Calculated properties

Ti substitution for Cu at the (101)[010] symmetric tilt GB in CuAl2 (θ phase), one impurity atom per 0.92 nm² | RPBE (remark: not checked against measurements; a lower structure of the clean boundary exists; the solute relaxes over 1 Å off that site) | E_seg at the most stable segregation site, relative to a substitutional site in bulk CuAl2 (negative if bound): -0.23 eV